DFT results

r2SCAN0 run on tetragonal SnGeO4 (I41md, tetragonal) finished: energy of mixing from GeO2 and SnO2 in the P42/mnm structure = 54.30 meV/atom
WC run on tetragonal Y5Co4Cu (P4/mmm, tetragonal), constrained to the Sc5Co4Cu lattice (remark: doubtful) finished: density of states within about 0.2 eV of the Fermi level = 0.572 states/eV per atom